{"compound": "cubic HfGa7", "space_group": "Fm-3m", "system": "Pb atom occupying a Ga lattice site (Pb(Ga)) (next to 12 Ga), 1 in every 28 substituted", "method": "DFT-LDA", "remark": "doubtful: it includes the strain energy of another functional's geometry", "energy of substitution [eV]": 0.76}
{"compound": "LaYPd6", "space_group": "P4/mmm", "system": "Ca substituting for Y, 1 in 4", "method": "SOGGA", "remark": "doubtful", "energy of substitution [eV]": 1.74}
{"compound": "trigonal Mo3S3Se2Te", "space_group": "P3m1", "system": "Sb atom occupying a Te lattice site (Sb(Te)), 1 in every 4 substituted", "method": "rVV10", "energy of substitution [eV]": 0.75}
{"compound": "rhombohedral barium bismuthate", "system": "Re atom occupying a Bi lattice site (Re(Bi)) (site 1 of 2), 1 in every 6 substituted", "method": "DFT-LDA", "remark": "doubtful: it includes the strain energy of another functional's geometry", "energy of substitution [eV]": -4.79}
{"compound": "hexagonal Hf4C2AsTe", "space_group": "P-6m2", "system": "Zr atom occupying a Hf lattice site (Zr(Hf)) (site 1 of 2), 1 in every 16 substituted", "method": "r2SCAN meta-GGA", "energy of substitution [eV]": -0.22}
{"compound": "monoclinic ZrTi3Ge3Si5", "space_group": "P2", "system": "In atom occupying a Ge lattice site (In(Ge)) (next to 2 Ge, 3 Si, 3 Ti and 2 Zr), 1 in every 9 substituted", "method": "HSE06 hybrid DFT", "energy of substitution [eV]": 1.50}
{"compound": "LiLaPtSn", "space_group": "F-43m", "system": "Ag substituting for Pt, 1 in 8", "method": "WC", "remark": "doubtful: it includes the strain energy of another functional's geometry", "energy of substitution [eV]": 1.71}
{"compound": "rhombohedral Pd3In2S2", "space_group": "R-3m", "system": "O atom occupying a S lattice site (O(S)), 1 in every 8 substituted", "method": "HSE06 hybrid DFT", "energy of substitution [eV]": 0.30}
{"compound": "niobium trisulfide-I", "space_group": "P-1", "system": "Ti atom occupying a Nb lattice site (Ti(Nb)) (site 2 of 2), 1 in every 8 substituted", "method": "HSE06+D3(BJ)", "remark": "doubtful: the cell isn't fully relaxed", "energy of substitution [eV]": -0.35}
{"compound": "Ga2Se2Te", "space_group": "I41md", "system": "Al substituting for Ga, 1 in 12", "method": "PET-OMat-S (machine-learned potential)", "energy of substitution [eV]": -0.56}
{"compound": "tetragonal YAl6", "space_group": "P4/nbm", "system": "Zr atom occupying an Y lattice site (Zr(Y)), 1 in every 4 substituted", "method": "WC", "remark": "doubtful: it includes the strain energy of another functional's geometry", "energy of substitution [eV]": 0.82}
{"compound": "monoclinic In3AlSe6", "space_group": "Cm", "system": "Hg atom occupying an In lattice site (Hg(In)) (4-fold site), 1 in every 12 substituted", "method": "rVV10", "energy of substitution [eV]": 1.64}
{"compound": "tetragonal GaAl7P8", "space_group": "P-42m", "system": "Si atom occupying an Al lattice site (Si(Al)) (site 2 of 4), 1 in every 14 substituted", "method": "MACE-MPA-0 (machine-learned potential)", "energy of substitution [eV]": 1.38}
{"compound": "monoclinic Sc3PdAg3O8", "space_group": "C2/m", "system": "Cu atom occupying an Ag lattice site (Cu(Ag)) (site 2 of 2), 1 in every 6 substituted", "method": "MACE-MPA-0 (machine-learned potential)", "energy of substitution [eV]": -0.29}
{"compound": "trigonal Mg3Cd3Se5Te", "space_group": "P3m1", "system": "I atom occupying a Se lattice site (I(Se)) (site 5 of 5), 1 in every 20 substituted", "method": "r²SCAN+D4", "energy of substitution [eV]": 1.85}
{"compound": "tetragonal IrRhCoAl3", "space_group": "P4mm", "system": "Pt atom occupying an Ir lattice site (Pt(Ir)), 1 in every 4 substituted", "method": "BLYP", "remark": "doubtful: it includes the strain energy of another functional's geometry", "energy of substitution [eV]": 0.27}
{"compound": "ZrGa2-type TiAl2", "system": "In atom occupying a Ti lattice site (In(Ti)), 1 in every 12 substituted", "method": "r2SCAN meta-GGA", "energy of substitution [eV]": 2.72}
{"compound": "monoclinic indium monotelluride", "space_group": "C2/m", "system": "Pb atom occupying an In lattice site (Pb(In)) (site 2 of 3), 1 in every 18 substituted", "method": "rVV10", "remark": "doubtful", "energy of substitution [eV]": 0.57}
{"compound": "monoclinic Pd3NiGe4", "space_group": "Pm", "system": "Sn atom occupying a Ge lattice site (Sn(Ge)) (next to 2 Ge, 2 Ni and 4 Pd), 1 in every 16 substituted", "method": "AM05", "remark": "doubtful: it includes the strain energy of another functional's geometry", "energy of substitution [eV]": 0.14}
{"compound": "cubic ZrNi4In", "space_group": "F-43m", "system": "Cd atom occupying an In lattice site (Cd(In)), 1 in every 4 substituted", "method": "HSE06 hybrid DFT", "energy of substitution [eV]": 0.25}
{"compound": "cubic PdAl2", "space_group": "Fm-3m", "system": "Hg atom occupying an Al lattice site (Hg(Al)), 1 in every 32 substituted", "method": "SOGGA", "remark": "doubtful", "energy of substitution [eV]": 1.06}
{"compound": "Mg2Cd3S3Se2", "space_group": "Cm", "system": "P substituting for S (next to 1 Cd and 3 Mg), 1 in 9", "method": "SevenNet-0 (machine-learned potential)", "energy of substitution [eV]": 2.18}
{"compound": "orthorhombic LaFeSi2", "space_group": "Cmcm", "system": "Ge atom occupying a Si lattice site (Ge(Si)) (5-fold site), 1 in every 16 substituted", "method": "PET-OMAD-S (machine-learned potential)", "energy of substitution [eV]": 0.45}
{"compound": "orthorhombic CaCu2O3", "space_group": "Pmmn", "system": "Sb atom occupying a Ca lattice site (Sb(Ca)), 1 in every 8 substituted", "method": "r²SCAN+SOC", "remark": "doubtful: it includes the strain energy of another functional's geometry", "energy of substitution [eV]": 4.87}